DFT results

Within MS2, cubic strontium difluoride (space group Fm3̄m, #225) (under 6 GPa) is found to have a calculated energy band gap of 7.64 eV. Within PBEsol+SOC, Hf3CN2 (space group P-3m1) is found to have a calculated energy band gap of 0.00 eV. As measured, unstrained BaCu2S2 (α, Pnma) has a band gap of 2.3 eV. Within PW91, tetragonal BaCu₂S₂ (biaxial ε_∥ = -1.5%, (001) plane) is found to have a calculated energy band gap of 0.39 eV. As measured, unstrained GaP (F-43m) has a band gap of 2.24 eV (300 K). gallium(III) phosphide (biaxial ε_∥ = -1.5%, (001) plane) was studied in rSCAN, where its calculated energy band gap equals 1.74 eV.